Calculated properties

DFT-HSE06 gives an O vacancy with added 2 H near the interface of SiO2 on relaxed Si0.25Ge0.75(001) (0.0 Å into the amorphous SiO2 from interface 1) (remark: one site in one model; shallow levels aren't counted) a stable charge across the gap of Si0.25Ge0.75 of 0.00 e.